Compound  Symmetry  Case  Method  Remark  Surface formation energy [J m⁻²]  observed
AlCo2Mo  P4/mmm  (110) surface plane, t_film = 7.6 Å  PET-OMat-S (machine-learned potential)  -  2.56  -
CeS2  P4/nmm  (100) surface plane, t_film = 4.0 Å  SevenNet-0 (machine-learned potential)  -  0.06  -
Al3CuTi2  P6_3/mmc  (10-10) surface plane, t_film = 8.9 Å  HSE06  doubtful: it includes the strain energy of another functional's geometry  1.78  -
Hf2CrRh  P4/mmm  (110) surface, 9.0 Å film  PBEsol  -  2.22  -
Ag2As2Si  I-42d  (110) surface plane, t_film = 14.4 Å  PBEsol  -  0.46  -
fcc Zr  -  (110) surface plane, t_film = 11.0 Å  PBEsol  -  1.83  Zr (α (hcp), P63/mmc): mean surface energy = 1.9 J/m²
MnP-type PdGe  Pnma  (110) surface, 6.1 Å film  r²SCAN+SOC  doubtful: it includes the strain energy of another functional's geometry  1.27  -
CaGe2Pd4  P4_2/mnm  (001) surface plane, t_film = 5.8 Å  HSE06  doubtful: it includes the strain energy of another functional's geometry  1.25  -